compound; space group; method; electronic DOS in a window of about ±0.4 eV centered on the Fermi energy [states/eV per atom]; spin polarization around the Fermi energy [%]; maximum local spin moment [μ_B]
RhNi6Cu5; Immm; PBEsol; 1.340; -21.54; 0.317